Simulation summary

M05 predicts that pyrite-type SiN2 (ε_[111] = -1%, uniaxial) has a calculated min. direct gap of 7.974 eV.

r2SCAN+SOC gives GaB3P3Sb (Cm) a calculated min. direct gap of 0.654 eV.

r2SCANh predicts that TiSiC2 (P-4m2) (P = 4.5 GPa) has a calculated min. direct gap of 1.496 eV.

RS-DDH gives Sb2SO6 (C2/c) a calculated min. direct gap of 5.309 eV.